Simulation summary

Compound, Symmetry, System, Functional, Remark, Result
α-Al2O3, -, "Pd_Al center, q = +1, defect density 1×10²⁰ cm⁻³, without phonon-carrier scattering", HSE06 (partly with r²SCAN force constants) + T-matrix and Boltzmann transport, the same calculation in r2SCAN missed its lab check on dopants that give free carriers; the defect's scattering is probably a little low, mean phonon-defect scattering rate (2 THz) 0.93 ns⁻¹; mean phonon-defect scattering rate (3 THz) 5.7 ns⁻¹; mean phonon-defect scattering rate (4 THz) 24 ns⁻¹; mean phonon-defect scattering rate (6 THz) 160 ns⁻¹; mean phonon-defect scattering rate (8 THz) 110 ns⁻¹; mean phonon-defect scattering rate (12 THz) 100 ns⁻¹
3C-SiC, -, "B_Si center, q = -1, defect density 1×10²⁰ cm⁻³, without phonon-carrier scattering", r²SCAN + T-matrix and Boltzmann transport, this method missed its lab check on dopants that give free carriers; the defect's scattering is probably a little low, mean phonon-defect scattering rate (2 THz) 0.027 ns⁻¹; mean phonon-defect scattering rate (3 THz) 0.14 ns⁻¹; mean phonon-defect scattering rate (4 THz) 0.44 ns⁻¹; mean phonon-defect scattering rate (6 THz) 2.3 ns⁻¹; mean phonon-defect scattering rate (8 THz) 11 ns⁻¹; mean phonon-defect scattering rate (12 THz) 79 ns⁻¹
rock-salt MgO, -, "As_Mg center, q = +3, defect density 1×10²⁰ cm⁻³, without phonon-carrier scattering", HSE06 (partly with r²SCAN force constants) + T-matrix and Boltzmann transport, the same calculation in r2SCAN missed its lab check on dopants that give free carriers; the defect's scattering is probably a little low, mean phonon-defect scattering rate (2 THz) 1.2 ns⁻¹; mean phonon-defect scattering rate (3 THz) 6.6 ns⁻¹; mean phonon-defect scattering rate (4 THz) 34 ns⁻¹; mean phonon-defect scattering rate (6 THz) 200 ns⁻¹; mean phonon-defect scattering rate (8 THz) 140 ns⁻¹; mean phonon-defect scattering rate (12 THz) 190 ns⁻¹
zinc-blende AlAs, -, "W_Al center, charge state +1, 2 unpaired electrons, free-carrier scattering neglected, defect concentration 1 × 10²⁰ cm⁻³", r²SCAN + T-matrix and Boltzmann transport, this method missed its lab check on dopants that give free carriers; the defect's scattering is probably a little low; leaves out scattering by the defect's spin or reorientation, mean phonon-defect scattering rate (0.5 THz) 0.081 ns⁻¹; mean phonon-defect scattering rate (1 THz) 1.8 ns⁻¹; mean phonon-defect scattering rate (1.5 THz) 22 ns⁻¹; mean phonon-defect scattering rate (2 THz) 180 ns⁻¹; mean phonon-defect scattering rate (3 THz) 62 ns⁻¹; mean phonon-defect scattering rate (4 THz) 55 ns⁻¹
cubic BAs, F-43m, "interstitial P, charge -1, no free-carrier scattering, 1e20 defects/cm³", r²SCAN + T-matrix and Boltzmann transport, this method missed its lab check on dopants that give free carriers, mean phonon-defect scattering rate (1.5 THz) 0.41 ns⁻¹; mean phonon-defect scattering rate (2 THz) 1.6 ns⁻¹; mean phonon-defect scattering rate (3 THz) 19 ns⁻¹; mean phonon-defect scattering rate (4 THz) 110 ns⁻¹; mean phonon-defect scattering rate (6 THz) 80 ns⁻¹; mean phonon-defect scattering rate (8 THz) 79 ns⁻¹
zinc-blende InP, -, "Bi_P center, charge state 0, 1×10²⁰ defects per cm³", r²SCAN + T-matrix and Boltzmann transport, this method missed its lab check, mean phonon-defect scattering rate (0.5 THz) 0.18 ns⁻¹; mean phonon-defect scattering rate (1 THz) 17 ns⁻¹; mean phonon-defect scattering rate (1.5 THz) 54 ns⁻¹; mean phonon-defect scattering rate (2 THz) 46 ns⁻¹; mean phonon-defect scattering rate (3 THz) 38 ns⁻¹
diamond cubic Si, Fd-3m, "Au on Si's site, charge +1, no free-carrier scattering, 1e20 defects/cm³", PBEsol (partly with r²SCAN force constants) + T-matrix and Boltzmann transport, "the same calculation in r2SCAN missed its lab check on dopants that give free carriers; rough, as its electronic state depends on the k-points; the force constants are rough; sensitive to a small gap between the defect's levels", mean phonon-defect scattering rate (1 THz) 410 ns⁻¹; mean phonon-defect scattering rate (1.5 THz) 120 ns⁻¹; mean phonon-defect scattering rate (2 THz) 420 ns⁻¹; mean phonon-defect scattering rate (3 THz) 140 ns⁻¹; mean phonon-defect scattering rate (4 THz) 130 ns⁻¹; mean phonon-defect scattering rate (6 THz) 120 ns⁻¹
cubic diamond (C), -, "Ca_C center, q = -2, defect density 1×10²⁰ cm⁻³, without phonon-carrier scattering", r²SCAN + T-matrix and Boltzmann transport, this method missed its lab check on dopants that give free carriers, mean phonon-defect scattering rate (4 THz) 960 ns⁻¹; mean phonon-defect scattering rate (6 THz) 31 ns⁻¹; mean phonon-defect scattering rate (8 THz) 29 ns⁻¹; mean phonon-defect scattering rate (12 THz) 75 ns⁻¹; mean phonon-defect scattering rate (16 THz) 160 ns⁻¹; mean phonon-defect scattering rate (24 THz) 140 ns⁻¹